Within rev-vdW-DF2//r2SCAN+rVV10, the reaction [C5H14NSi]* + Ta(NMe2)5 → NMe2* + [C5H14NSi]Ta(NMe2)4* (Ta(NMe2)5 = pentakis(dimethylamido)tantalum) at a full inhibitor layer of (dimethylamino)trimethylsilane (bound by SiMe3(NMe2) → SiC5H14N* + ½ H2; 2.0 per nm²) on pristine W(110) (1.48 nm² of surface per supercell) (remark: not checked against measurements; from a constrained structure, not a true saddle) is found to have an E$_{TS}$ relative to the separated reactants of 4.07 eV and a transition-state energy relative to the adsorbed state of 4.61 eV.
The reaction [C5H7O2]* + Ru(tmm)(CO)3 → [C5H7O2]Ru(tmm)(CO)2* + CO (Ru(tmm)(CO)3 = tricarbonyl(trimethylenemethane)ruthenium) at a full inhibitor layer of acetylacetone (enol) (bound by Hacac + OH* → C5H7O2* + H2O; 3.0 per nm²), less one molecule per cell, on hydroxylated monoclinic ZrO2(-111), with 4.5 bridging OH per nm² (1.33 nm² cell) was studied in HSE06-D3(BJ)//r2SCAN+rVV10 (remark: not checked against measurements; from a constrained structure, not a true saddle; the reference layer relaxed to a lower form), where its E$_{TS}$ relative to the separated reactants equals 1.67 eV and its transition-state energy relative to the adsorbed state equals 2.34 eV.
Within r2SCAN+rVV10, the reaction [C4H10O3P]* + MoO2Cl2 → Cl* + [C4H10O3P]MoO2Cl* at a full inhibitor layer of butylphosphonic acid (bound by BuPO3H2 → PC4H10O3* + ½ H2; 5.4 per nm²) on pristine Cu(111) (1.48 nm² of surface per supercell) (remark: not checked against measurements; a higher saddle may lie on the way; from a constrained structure, not a true saddle; the top may be a constrained point on the way into the layer) is found to have an E$_{TS}$ relative to the separated reactants of 0.70 eV.
The reaction [C2H3O2]* + CoCp2 → C5H5* + [C2H3O2]Co(C5H5) (CoCp2 = bis(cyclopentadienyl)cobalt) at a full inhibitor layer of acetic acid (bound by AcOH + OH* → C2H3O2* + H2O; 3.4 per nm²), less one molecule per cell, on amorphous SiO$_{2}$ with 4.1×10¹⁴ OH/cm² (1.45 nm² of surface per supercell) was studied in HSE06-D3(BJ)//r2SCAN+rVV10 (remark: not checked against measurements; a higher saddle may lie on the way; from a constrained structure, not a true saddle; one patch of a glass that a learned potential made; the slab has a lower form), where its E$_{TS}$ relative to the separated reactants equals 1.70 eV and its transition-state energy relative to the adsorbed state equals 2.38 eV.
Within optB88-vdW//r2SCAN+rVV10, the reaction MoO2Cl2 → MoO2Cl* + Cl* at a full inhibitor layer of 1,2,4-triazole (bound by triazole → C2H2N3* + ½ H2; 5.6 per nm²) on TiN (100), bare (1.78 nm² of surface per supercell) (remark: not checked against measurements) is found to have an E$_{TS}$ relative to the separated reactants of 0.92 eV, a transition-state energy relative to the adsorbed state of 1.91 eV, a change in transition-state energy due to the inhibitor (inhibited − uninhibited, most favorable site on each) of 4.40 eV and a reaction energy from the separated reactants to the adsorbed products of -0.42 eV.
The reaction Ru(tmm)(CO)3 → Ru(tmm)(CO)2* + CO (Ru(tmm)(CO)3 = tricarbonyl(trimethylenemethane)ruthenium) at a full inhibitor layer of butanoic acid (bound by nPrCOOH + NH2* → C4H7O2* + NH3; 4.3 per nm²), less one molecule per cell, on amorphous Si$_{3}$N$_{4}$ film surface with NH$_{2}$ and NH site densities of 4.3 and 4.3 nm⁻², respectively (1.16 nm² of surface per supercell) was studied in ωB97M-V//r2SCAN+rVV10 (remark: not checked against measurements; its edge-sharing tetrahedra may be unusually reactive; one patch of a glass that a learned potential made; the slab has a lower form), where its E$_{TS}$ relative to the separated reactants equals 1.36 eV, its transition-state energy relative to the adsorbed state equals 2.02 eV, its change in transition-state energy due to the inhibitor (inhibited − uninhibited, most favorable site on each) equals 0.51 eV, its reaction energy from the separated reactants to the adsorbed products equals 0.53 eV and its reaction energy to the fully separated products, referenced to the separated reactants equals 0.63 eV.
The reaction Si-O + HF → Si-F + H-O of one molecule with one Si-O bond in organosilicate glass (SiCOH) with 25% of the bridging O atoms replaced by CH$_{2}$ (Si$_{32}$C$_{16}$O$_{48}$H$_{32}$ supercell) (scissile bond of 1.63 Å chosen to give a low-energy transition structure, attacked Si center bearing 3 O and 1 C, departing O 2-fold coordinated by Si with a bond angle of 138°) was studied in r2SCAN on r2SCAN+rVV10 geometries (remark: barely checked against measurements; the glass is a bond-switching model; probably about 0.2 eV too low, to judge by coupled cluster on molecules; the highest of 2 saddles), where its relative TS energy ΔE$_{TS}$ (w.r.t. the gas-phase reactant and guest-free glass) equals 0.52 eV and its reaction barrier measured from the molecule's most stable state beside the bond equals 0.90 eV.
The reaction MoO2Br2 → MoO2Br* + Br* on amorphous Al$_{2}$O$_{3}$ with 7.2×10¹⁴ OH/cm² (1.11 nm² of surface per supercell) was studied in HSE06-D3(BJ)//r2SCAN+rVV10 (remark: r2SCAN+rVV10 missed its lab check on barriers; one patch of a glass that a learned potential made; other bonds change too; the slab has a lower form), where its E$_{TS}$ relative to the separated reactants equals -0.61 eV.
Within optB88-vdW//r2SCAN+rVV10, the reaction Mo(NtBu)2(NMe2)2 → Mo(NtBu)2(NMe2)* + NMe2* (Mo(NtBu)2(NMe2)2 = bis(tert-butylimido)bis(dimethylamido)molybdenum) at a full inhibitor layer of pyridine (bound by pyridine → C5H4N* + ½ H2; 4.6 per nm²), less one molecule per cell, on pristine Mo(110) (1.54 nm² of surface per supercell) (remark: not checked against measurements; from a constrained structure, not a true saddle; the top may be a constrained point on the way into the layer) is found to have an E$_{TS}$ relative to the separated reactants of 1.25 eV and a change in transition-state energy due to the inhibitor (inhibited − uninhibited, most favorable site on each) of 5.27 eV.
The reaction Si-C + H2 → Si-H + H-C of one molecule with one Si-C bond in Si$_{40}$C$_{44}$H$_{60}$ model of a-SiC:H at 42 at% H (lowest among the bonds of this kind examined) was studied in r2SCAN+rVV10 (remark: barely checked against measurements; the glass is a bond-switching model; probably about 0.2 eV too low, to judge by coupled cluster on molecules), where its relative TS energy ΔE$_{TS}$ (w.r.t. the gas-phase reactant and guest-free glass) equals 1.90 eV.
The reaction Si-O + HF → Si-F + H-O of one molecule with one Si-O bond in amorphous SiOCN with 11% H (modelled as Si40O40N18C10H14) (at one 1.64 Å bond picked for a low product, with the attacked Si bonded to 3 O and 1 C, and the leaving O to 2 Si at an angle of 144° to the bond) was studied in r2SCAN+rVV10 (remark: barely checked against measurements; the glass is a bond-switching model; probably about 0.2 eV too low, to judge by coupled cluster on molecules), where its relative TS energy ΔE$_{TS}$ (w.r.t. the gas-phase reactant and guest-free glass) equals 0.84 eV and its reaction barrier measured from the molecule's most stable state beside the bond equals 0.51 eV.
The reaction [C5H14NSi]* + RuCpEt(CO)2 → Et* + [C5H14NSi]Ru(C5H5)(CO)2* (RuCpEt(CO)2 = dicarbonyl(cyclopentadienyl)(ethyl)ruthenium) at a full inhibitor layer of (dimethylamino)trimethylsilane (bound by SiMe3(NMe2) → SiC5H14N* + ½ H2; 1.9 per nm²) on pristine Ru(0001) (1.57 nm² of surface per supercell) was studied in optB88-vdW//r2SCAN+rVV10 (remark: not checked against measurements; from a constrained structure, not a true saddle), where its E$_{TS}$ relative to the separated reactants equals 2.51 eV and its transition-state energy relative to the adsorbed state equals 3.17 eV.
Within r2SCAN+rVV10, the reaction Ru(tmm)(CO)3 → Ru(CO)3* + tmm* (Ru(tmm)(CO)3 = tricarbonyl(trimethylenemethane)ruthenium) at a full inhibitor layer of aniline (bound by aniline → C6H6N* + H*; 4.5 per nm²) on clean C54-TiSi$_{2}$(001) surface (1.57 nm² of surface per supercell) (remark: not checked against measurements; from a constrained structure, not a true saddle; the inhibitors move aside, over an unknown barrier; the slab has a lower form) is found to have an E$_{TS}$ relative to the separated reactants of 3.45 eV, a transition-state energy relative to the adsorbed state of 3.87 eV and a change in transition-state energy due to the inhibitor (inhibited − uninhibited, most favorable site on each) of 6.16 eV.
The reaction Si-O + H2O → Si-OH + H-O of one molecule with one Si-O bond in hydrogen-free a-SiOC containing 9 at.% carbon (Si$_{42}$C$_{10}$O$_{64}$ cell) (at one 1.68 Å bond selected for low transition-state and product energies, attacked Si coordinated by 3 O and 1 C, leaving O by 2 Si, Si–O–Si angle 125°) was studied in rev-vdW-DF2 on r2SCAN+rVV10 geometries (remark: barely checked against measurements; the glass is a bond-switching model; probably about 0.2 eV too low, to judge by coupled cluster on molecules), where its relative TS energy ΔE$_{TS}$ (w.r.t. the gas-phase reactant and guest-free glass) equals -0.04 eV and its reaction barrier measured from the molecule's most stable state beside the bond equals 0.46 eV.
The reaction MoOCl4 → MoOCl3* + Cl* on pristine Co(0001) (0.84 nm² of surface per supercell) was studied in rev-vdW-DF2//r2SCAN+rVV10 (remark: r2SCAN+rVV10 missed its lab check on barriers; a lower path may exist; its electronic state is in doubt), where its E$_{TS}$ relative to the separated reactants equals -3.27 eV.
The reaction Sc-O + H2O → Sc-OH + H-O of one molecule with one Sc-O bond in amorphous-phase Sc$_{2}$O$_{3}$ (lowest among the bonds of this kind examined) was studied in r2SCAN+rVV10 (remark: barely checked against measurements; a learned potential made the glass; probably about 0.2 eV too low, to judge by coupled cluster on molecules; the search is unsure in glasses with a metal; the molecule may have easier ways to react; the attacked bond doesn't fully break), where its relative TS energy ΔE$_{TS}$ (w.r.t. the gas-phase reactant and guest-free glass) equals -0.17 eV.